Computed values

Crystal  Functional  Remark  Segregation energy relative to the same defect in bulk IrAl (negative = favourable) [eV]
diffusion of the pair of substitutional Sn and a vacancy on Al sites along the Σ5 (310)[001] symmetric tilt grain boundary in CsCl-type IrAl  RPBE  not checked against measurements  -1.58